Calculated properties

compound & case & theory & remark & isotropic component of the aluminum-27 hyperfine interaction [MHz] & ²⁷Al dipolar hyperfine coupling b (A$_{∥}$ = a$_{iso}$ + 2b) [MHz] \\
\hline
wurtzite AlN & Se$_{N}$ center, charge 0, spin 1/2, about Cs symmetry, nucleus: Al with 4 N at 1.88 to 1.92 Å, 3.27 Å from the atom with the most spin & r²SCAN on HSE06 geometries & the isotropic part lacks core polarization & 47.7 & 1.37 \\
corundum (Al$_{2}$O$_{3}$) & Ga$_{Al}$–Ga$_{Al}$ center, charge +1, spin 1/2, about C1 symmetry, nucleus: Al with 6 O at 1.82 to 1.99 Å, 1.86 Å from the atom with the most spin & DFT-HSE06 & the isotropic part lacks core polarization & -25.9 & 0.90 \\